{"compound": "Ge₂Si", "space_group": "No. 44", "method": "DFT (r2SCAN)", "lattice constant a [Å]": 3.952, "lattice constant b [Å]": 11.85, "lattice constant c [Å]": 5.588, "density [g/cm³]": 4.399, "mean distance to the nearest neighbour [Å]": 2.408}